Calculated properties

Q: What does r2SCAN give for an O atom (neighbours Zn at 1.92 Å (which has 4 O), Zn at 1.93 Å (3 O), Zn at 2.00 Å (4 O), Zn at 2.03 Å (3 O); 2.46 Å from the defect) at an O vacancy holding one H (charge +1; as H on metal; the missing O was bonded to 4 Zn; nearest metals Zn at 1.7 Å, Zn at 2.1 Å, Zn at 2.7 Å, Zn at 2.7 Å and Ga at 3.2 Å) in a-Ga-Zn-O (cation ratio Ga:Zn = 1:5) (remark: not checked against measurements; a learned potential made the glass; without the cell's charged background, about 0.2 eV higher per unit of positive charge; with the core hole its sign may differ)?
A: The ΔE$_{B}$(O 1s, initial state) with respect to the pristine-film O average is 0.54 eV and the ΔE$_{B}$(O 1s, initial state) with respect to the same site in the defect-free cell is 0.46 eV.

Q: What does rev-vdW-DF2 give for one magnesium atom on an unsupported 1H-TaS$_{2}$ monolayer with a pair of sulfur vacancies stacked directly above one another in the two faces (at the highest point of the minimum-energy path through the sheet)?
A: The normal distance to the central plane of the 2D layer is 0.74 Å, the Q$_{B}$(Mg) is 1.39 e, the site-projected moment of Mg (Hirshfeld scheme) is 0.00 μ_B, the total magnetization is 0 μ_B, the nearest-neighbour Mg–S distance is 2.50 Å and the nearest-neighbour Mg–Ta distance is 2.99 Å.

Q: What does rev-vdW-DF2 give for the reaction Co(CO)3(NO)(g) + 2 SiH3N(CH3)2(g) → CoSi2(s) + CH3NCH2(g) + HCN(g) + 4 CO(g) + 6 H2(g) + 1/2 N2(g) (remark: this method missed its lab check, putting depositions too far uphill)?
A: The reaction energy (electronic) is 4.53 eV, the Gibbs reaction energy at 200 °C, all gases at 1 bar each is -2.38 eV, the Gibbs reaction energy at 300 °C, all gases at 1 bar each is -3.58 eV and the Gibbs reaction energy at 400 °C, all gases at 1 bar each is -4.79 eV.

Task: estimate the r2SCAN+rVV10 result for HfI4 adsorbed on a full inhibitor layer of aniline (bound by aniline → C6H6N* + ½ H2; 2.0 per nm²), less one molecule per cell, on bare W(110) surface (1.48 nm² periodic slab model) (remark: not checked against measurements).
Answer: adsorption energy for molecular (undissociated) adsorption, negative if favorable -4.62 eV

Q: What does HSE06 give for O-vacancy defect in an a-In-Zn-O film composition of In:Zn = 1:3 (atomic) (average over 3 sites, each O site surrounded by 2 In + 1 Zn) (remark: a learned potential made the glass; not checked against measurements; the RPA puts such levels lower in energy; leaves out sites that trap nothing; some of its traps are shallow in r2SCAN, and may ionise in a larger cell)?
A: The (2+/0) defect level below the bottom of the conduction band is -0.17 eV, the E$_{C}$ − ε(+2/0) after any downhill hop in each charge state is -0.18 eV and the depth of the +2/0 charge-transition level below the conduction-band minimum, same site for both charge states is -0.09 eV.

Task: estimate the RPBE result for a Si dangling bond bonded to two C atoms and one N atom near the interface between nitrided SiO$_{2}$ and 4H-SiC(11$\bar{2}$0) (0.6 Å into the 4H-SiC from interface 2, total charge 0, reaction: Si• + H2O → Si-OH + H) (remark: one path at one site in one model; the bonds that change differ from those named; an end point may not be fully relaxed; the reactants have a lower arrangement; not checked against measurements).
Answer: energy change from the isolated neutral dangling bond and gaseous H$_{2}$O to the initial state 0.46 eV

Q: What does r2SCAN + spin-orbit coupling give for CoGa3 in P42/mnm (r2SCAN structure)?
A: The ballistic-limit conductance per cross-sectional area, current crossing the (001) plane is 0.238 ×10¹⁵ S/m², the ballistic-limit conductance per cross-sectional area, current crossing the (100) plane is 0.217 ×10¹⁵ S/m², the ballistic-limit conductance per cross-sectional area, current crossing the (110) plane is 0.204 ×10¹⁵ S/m², the ballistic-limit conductance per cross-sectional area, current crossing the (101) plane is 0.216 ×10¹⁵ S/m² and the ballistic-limit conductance per cross-sectional area, current crossing the (111) plane is 0.217 ×10¹⁵ S/m².

Q: What does r2SCAN give for an O atom (neighbours Ga at 1.84 Å (which has 4 O), In at 2.10 Å (4 O), In at 2.15 Å (6 O); 2.65 Å from the defect) at an O vacancy (charge 0; the missing O was bonded to 1 In, 1 Ga and 2 Zn; nearest metals Zn at 2.1 Å, Ga at 2.2 Å, In at 2.3 Å, Zn at 2.4 Å and Zn at 3.0 Å) in amorphous InGaZnO4 of low density (4.75 g/cm³) (remark: not checked against measurements; a learned potential made the glass; with the core hole its sign may differ)?
A: The ΔE$_{B}$(O 1s, initial state) with respect to the pristine-film O average is 0.12 eV and the ΔE$_{B}$(O 1s, initial state) with respect to the same site in the defect-free cell is -0.45 eV.

Q: What does transition-state theory on HSE06-D3(BJ)//r2SCAN+rVV10 give for the reaction OH* + pyrrole → NC4H4* + H2O on amorphous SiO$_{2}$ surface with an OH density of 4.1 nm⁻² (10 Pa gas pressure, 1.45 nm² cell) (remark: r2SCAN+rVV10 missed its lab check on sticking probabilities; an approximate top, which may be no true saddle; one patch of a glass that a learned potential made; the slab has a lower form)?
A: The log10(k_−1/s⁻¹) for the reverse step at 250 °C is 9.7 and the base-10 logarithm of the reactive sticking coefficient, 250 °C is -12.5.

Task: estimate the DD-PBE0 on HSE06 geometries result for Pt on Si's site in β-Si3N4 in P63/m (charge +1, spin 1/2, about Cs symmetry, nucleus: N with 2 Si at 1.74 Å and 1 Pt at 1.84 Å, 1.84 Å from the atom with the most spin).
Answer: isotropic ¹⁴N hfcc 11.9 MHz, ¹⁴N dipolar HFCC A$_{dip}$ (A∥ = A$_{iso}$ + 2A_dip) 8.19 MHz, e²Qq/h (¹⁴N) -1.53 MHz and Voronoi atomic spin population ρ 0.097 electrons

Q: What does transition-state theory on optB88-vdW//r2SCAN+rVV10 give for the reaction Ru(PhEt)(Et-chd) → Ru(PhEt)* + Et-chd* (Ru(PhEt)(Et-chd) = (1-ethyl-1,4-cyclohexadiene)(ethylbenzene)ruthenium) at a full inhibitor layer of ethanol (bound by EtOH → C2H5O* + ½ H2; 5.7 per nm²) on bare Ru(0001) surface (10 Pa gas pressure, 1.57 nm² cell) (remark: not checked against measurements; from a constrained structure, not a true saddle; the final products' energy is unknown; the inhibitors move aside, over an unknown barrier; with estimated vibrations)?
A: The log₁₀ of the net reaction rate per surface site (s⁻¹) at 150 °C, side reactions ignored is -51.3, the log₁₀ of the net reaction rate per surface site (s⁻¹) at 250 °C, side reactions ignored is -41.6 and the log₁₀ of the net reaction rate per surface site (s⁻¹) at 350 °C, side reactions ignored is -34.9.

Q: What does r2SCAN ΔSCF on r2SCAN+rVV10 geometries give for a Nb atom (bonded to H and 5 Cl) of intact adsorbed NbCl5 on hydrogen-passivated Si(100)-2×1 surface with a single H on every dimer atom (surface coverage 0.85 nm⁻²) (remark: its lab check passed, but had no case like this; its calibration, in a metal, may not carry over; less sure, as electrons probably drifted into a level that the hole pulls down; less sure for a transition metal in a compound)?
A: The E$_{B}$(Nb 3d5/2) (adsorbate-free surface E$_{vac}$ = 0, calibrated to one experimental line) is 212.37 eV.

Task: estimate the HSE06 on r2SCAN geometries result for an In atom (bonded to 6 O; 3.88 Å from the defect) at an O vacancy holding one H (charge -1; as H on metal; the missing O was bonded to 3 In; nearest metals In at 1.4 Å, In at 1.9 Å, In at 2.3 Å, In at 3.1 Å and In at 3.8 Å) in In$_{2}$O$_{3}$ (amorphous) (remark: such values missed their lab check, which had only other elements; a learned potential made the glass; metals trap two of the electrons, and in HSE06 such forms are almost never as stable as charge +1; the sign means little, as η is near 1).
Answer: ¹¹⁵In C_Q -160 MHz

Task: estimate the PBE0-D3(BJ)//ωB97X-D3(BJ) result for the unimolecular decomposition of SiFBr(g) to SiF(g) and Br(g) (remark: not checked against measurements).
Answer: BDE at 0 K 3.91 eV

Task: estimate the HSE06 on r2SCAN geometries result for a Zn atom (bonded to 4 O; 4.00 Å from the defect) at an O vacancy holding two H (charge 0; as two H on metals; the missing O was bonded to 2 In and 1 Ga; nearest metals Ga at 1.8 Å, In at 2.1 Å, Zn at 3.0 Å, In at 3.2 Å and Zn at 3.4 Å) in amorphous In-Ga-Zn oxide (In:Ga:Zn = 5:1:6) (remark: such values missed their lab check; a learned potential made the glass; includes a lasting rearrangement of the glass).
Answer: ⁶⁷Zn quadrupole coupling constant (C_Q) 21.4 MHz

Task: estimate the a collision-limit estimate on CCSD(T)//PBE0-D3(BJ) result for the gas-phase reaction Pt(CO)3(SMe2) → Pt(CO)2(SMe2) + CO (remark: not checked against measurements; at the collision or kT/h limit).
Answer: log₁₀ of the upper-bound high-pressure-limit rate coefficient in s⁻¹ at 400 °C 13.1